{"formula": "adsorbed PH3 on bare Ag(111)", "case": "undissociated, 0.87 molecules/nm²", "xc": "r²SCAN+rVV10", "shortest adsorbate–surface P–Ag distance [Å]": 2.49, "largest Δd(P-H) on adsorption [Å]": -0.006}